First-principles data

Crystal & System & Functional & Remark & Result \\
\hline
bare TiN(100) surface & reaction SiH2Cl2 → SiH2Cl* + Cl* (dissociative adsorption), slab model with a 1.16 nm² lateral cell & transition-state theory on RPBE//r2SCAN+rVV10 & r2SCAN+rVV10 missed its lab check on barriers; its electronic state is in doubt & log k (base 10, s⁻¹) referenced to the adsorbed state, T = 100 °C 10.0; log k (base 10, s⁻¹) referenced to the adsorbed state, T = 200 °C 10.7; log k (base 10, s⁻¹) referenced to the adsorbed state, T = 300 °C 11.3; log k (base 10, s⁻¹) referenced to the adsorbed state, T = 400 °C 11.6 \\
α-cristobalite SiO$_2$(101) with a single-silanol density of 4.9 nm⁻² & reaction O-Sn(OMe)3* + NH3 → O-Sn(NH2)(OMe)2* + MeOH (co-reactant's ligand exchange; following O-H* + Sn(OMe)4 → O-Sn(OMe)3* + MeOH; the grafted Sn is bonded to one O and one OH of the surface), simulation box cross-sectional area: 1.63 nm2 & transition-state theory on HSE06-D3(BJ)//r2SCAN+rVV10 & r2SCAN+rVV10 missed its lab check on barriers; the products lie above the transition state & decadic logarithm of the unimolecular rate constant (s⁻¹) for reaction of the adsorbed complex at 100 °C 6.6; decadic logarithm of the unimolecular rate constant (s⁻¹) for reaction of the adsorbed complex at 200 °C 8.0; decadic logarithm of the unimolecular rate constant (s⁻¹) for reaction of the adsorbed complex at 300 °C 8.8; decadic logarithm of the unimolecular rate constant (s⁻¹) for reaction of the adsorbed complex at 400 °C 9.5 \\
Si(100)-(2×1) surface with one NH$_2$ and one H per dimer (all NH$_2$ on the same side of the dimer row) & etch step (*Si)2(*SiH)Si(NH2) + HF(g) + H2O(g) → (*Si)(*SiH)SiF(NH2) + *SiH + H2O(g) (HF breaking the Si-Si back bond, with H2O as the proton's relay), simulation box with 1.18 nm² in-plane area & transition-state theory on HSE06-D3(BJ)//r2SCAN+rVV10 with a ωB97M-V cluster correction & r2SCAN+rVV10 missed its lab check on barriers & decadic logarithm of the barrier-crossing rate constant in s⁻¹ from the adsorbed state at 25 °C -23.9; decadic logarithm of the barrier-crossing rate constant in s⁻¹ from the adsorbed state at 250 °C -8.1; decadic logarithm of the barrier-crossing rate constant in s⁻¹ from the adsorbed state at 600 °C 0.4 \\
pristine bixbyite In$_2$O$_3$(111) & etch step *OH + *OH → *O + H2O(g) (H2O forming from OH and a neighbouring OH; once the site has reacted with 2 HCl), simulation box with 1.78 nm² in-plane area & transition-state theory on rev-vdW-DF2//r2SCAN+rVV10 & not checked against measurements; the initial surface may have a lower form; the products lie above the transition state & log (base 10) of the elementary rate constant for barrier crossing, in 1/s, at a temperature of 25 °C -8.9; log (base 10) of the elementary rate constant for barrier crossing, in 1/s, at a temperature of 250 °C 0.5; log (base 10) of the elementary rate constant for barrier crossing, in 1/s, at a temperature of 600 °C 5.5 \\